First-principles data

Q: What does DFT (r2SCAN) give for a free-standing 0.57 nm diameter [111] nanowire of AlRu [Pm-3m] (modeled as a periodic Al5Ru5 cell of 10 atoms) (remark: magnetic here, unlike the bulk, perhaps spuriously; a lower magnetic state may have been missed)?
A: The maximum magnetic moment per atomic site is 1.14 Bohr magnetons, the minimum atomic magnetic moment m_min (negative when opposite to the largest moment) is -0.45 Bohr magnetons and the sum of local magnetic moments per 10-atom cell is 1.85 Bohr magnetons.

Task: estimate the DFT (r2SCAN) result for cleavage through a sheet of Sb on Si sites in the (111) plane of Si [Fd-3m] (antimony sheet concentration 1.95/nm², equivalent to 1 in every 4 primitive planar cells, neutral supercell, split at an interlayer distance of 2.36 Å).
Answer: largest magnetic moment on any atom after rigid separation by 0.9 Å 0.11 Bohr magnetons, largest magnetic moment on any atom after rigid separation by 1.4 Å 0.19 Bohr magnetons, largest magnetic moment on any atom after rigid separation by 2.2 Å 0.25 Bohr magnetons and maximum atomic moment m_max in the large-separation limit of rigid cleavage 0.26 Bohr magnetons